- ZrNbMoPd in F-43m: PBEsol elastic Debye temperature 343.6 K
- K4ZnSb2 in R-3m: PET-MAD-S 1.6 (machine-learned potential) shear modulus (Hill average) 5.20 GPa, Young's modulus (Hill average) 13.76 GPa, elastic constant C11 23.31 GPa, elastic constant C12 7.81 GPa, elastic constant C13 5.80 GPa, elastic constant C33 32.17 GPa
- Mg2YRu2 in I4/mmm: PBEsol density of states within about 0.2 eV of the Fermi level 1.157 states/eV per atom, spin polarisation near the Fermi level -36.89 %, shear modulus (Hill average) 13.10 GPa, Young's modulus (Hill average) 37.43 GPa, elastic constant C11 91.18 GPa, elastic constant C12 88.27 GPa
- GaAl2N2As in I-4m2: PBEsol (remark: without LO-TO splitting) top optical phonon 584 cm-1